Calculated properties

Formula; System; Method; Remark; C–B separation averaged over 3 neighbours of the defect's carbon atom (64-site supercell, single-k-point sampling) [Å]; Total spin moment m_spin [Bohr magnetons]
c-boron arsenide; pair made of a B vacancy and C replacing As (VB–CAs), charge state 0, C_3v symmetry; r2SCAN; another spin is lower in r2SCAN; 1.622; 2